Computed values

| Formula | Space group | System | Functional | Remark | Result |
|---|---|---|---|---|---|
| 4H-SiC(0001), with one H on each top Si atom | - | etch step (*C)SiH3 → *CH + SiH2(g) (SiH2 leaving; once the site has reacted with 2 H2), 0.98 nm² cell | r²SCAN+rVV10 | may include the relief of strain in an etched pit; on the hexagonally stacked one of this polytype's two terraces | ΔZPE (separated products minus reactants) -0.13 eV |
| Be-doped orthorhombic Pbcn HfO2 with 3.12% of cation sites doped and charge-compensating O vacancies on 1.56% of O sites | - | clamped to the polar phase's (111) plane at +2% biaxial strain, in its own lowest orientation, one quasi-random Hf31BeO63 cell | DFT-PBEsol | not checked against measurements | energy relative to the polar orthorhombic Pca2_1 film 43.8 meV per formula unit |
| hydrogen-terminated germanium (111) with one Ge-H bond per top-layer atom | - | etch step (*Ge)SiH2Cl + HCl(g) → *GeH + SiH2Cl2(g) (HCl breaking the last Si-Ge back bond), 1.25 nm² cell | r²SCAN+rVV10 | - | length of the newly formed Ge–H bond in the product 1.54 Å |
| cubic tungsten | Pm-3n | substitutional Sc impurity (Sc_W), the lowest of the inequivalent sites | PBEsol on r²SCAN geometries | not checked against measurements | heat of solution of Sc from bulk scandium 0.59 eV |
| gaseous FeCp(OH) | - | name: (cyclopentadienyl)(hydroxo)iron | G0W0@ωB97X-D3(BJ)//ωB97X-D3(BJ) | not checked against measurements | binding energy of occupied level 7, counted from the highest, with levels of like energy grouped 10.8 eV; binding energy of occupied level 8, counted from the highest, with levels of like energy grouped 11.1 eV; binding energy of occupied level 9, counted from the highest, with levels of like energy grouped 11.7 eV; binding energy of occupied level 10, counted from the highest, with levels of like energy grouped 11.8 eV; binding energy of occupied level 11, counted from the highest, with levels of like energy grouped 12.8 eV; binding energy of occupied level 12, counted from the highest, with levels of like energy grouped 13.3 eV |
| gaseous OAc | - | name: the neutral radical of the acetato ligand | binary-encounter-Bethe (BEB) theory on G0W0 levels//ωB97X-D3(BJ) | not checked against measurements | σ_ion (total, electron impact, 12 eV) 0.0232 Å²; σ_ion (total, electron impact, 15 eV) 0.383 Å²; σ_ion (total, electron impact, 20 eV) 1.70 Å²; σ_ion (total, electron impact, 30 eV) 4.12 Å²; σ_ion (total, electron impact, 50 eV) 6.51 Å²; σ_ion (total, electron impact, 70 eV) 7.30 Å² |
| amorphous SiO2 with a surface OH density of 4.1 nm⁻² | - | band of the Si-O stretch of OH bonded to Si (mixed with the bend of OH bonded to Si; motion of the slab's own bonds; the lower in wavenumber of 2 such; one mode per cell) at the reacting site after the step O-H* + O-Ru(EtCp)* → (O)2Ru* + EtCpH (earlier: Ru(EtCp)(dmpd) binds at O-H and loses dmpd as Hdmpd; dmpd = 2,4-dimethylpentadienyl), 1.5 nm² cell | DFT-PBEsol | one small patch, and a learned potential made the glass; the product may have lower forms | mean length of the bonds involved in the stretch 1.677 Å |
| monoclinic IGZO | P2/m | Al–vacancy defect pair (Al_Zn–V_In), with its cations ordered, on the In site with 6 O neighbours at a mean 2.19 Å, net spin 2 μB at charge 0 and 1 μB at charge -1 | DFT-HSE06 | one charge is never the lowest (negative U); the same atoms are lower as another defect; the spin is unsure | acceptor ionization energy (0/-) 0.76 eV; (0/-) defect level below the bottom of the conduction band 2.26 eV |
| exit-channel complex of the gas-phase protolysis Sc(N(CH3)2)3 + CH3OH ⟶ Sc(N(CH3)2)2(CH3O) + HN(CH3)2 | - | singlet | ωB97X-D3(BJ) | - | entropy with respect to the infinitely separated reactants (298 K, 1 bar) -144.8 J/(mol K); overall charge on the first reactant's atoms by Hirshfeld (stockholder) partitioning 0.16 e |
| Ga-Zn-O in the amorphous phase (Ga:Zn at. ratio 1:5) | - | Zn atom (with a share of the trapped electrons; neighbours O at 1.87 and 2.02 Å; nearest metal Zn at 2.44 Å; 3.09 Å from the defect) at interstitial H (charge -1; as a hydroxyl; nearest metals Zn at 2.4 Å, Zn at 2.5 Å, Zn at 2.5 Å, Zn at 2.8 Å and Zn at 3.1 Å) | LAK ΔSCF on r²SCAN geometries | not checked against measurements; a learned potential made the glass; it may ionize in a larger cell; metals trap two of the electrons, and in HSE06 such forms are almost never as stable as charge +1; without the cell's charged background, about 0.2 eV higher per unit of positive charge | Zn 2p core-level binding energy shift relative to the Zn average in the defect-free film -0.48 eV |
| initial intermediate in aqueous-phase Si–O bond breaking by H3PO4 in the SiF3–OSi(OH)3 cluster model of SiO2 | - | 2 further explicit waters, etchant at 1 mol/L, associative path; at this point: adduct | ωB97M-V/SMD//B3LYP-D4 | - | WBI of the Si–O bond to the leaving group 0.68; charge of the central Si in Knizia's intrinsic atomic orbital scheme 2.04 e; net atomic charge of the leaving O from IAO population analysis -1.02 e |
| unmodified ZrO2(001) in the monoclinic phase | - | ordered monolayer of the carboxylic acid C19H38O2 (R-COOH → RCOO* + H*, R = octadecyl, H* on a surface anion), 3.73 molecules per nm², 1 per cell | optB88-vdW on rev-vdW-DF2 geometries | this kind of calculation missed its lab check; such changes were mostly too negative; the surface may rebuild to a lower form; includes a rearrangement of the surface | ΔWF upon coating (vacuum-level offset, band bending not included) -1.53 eV |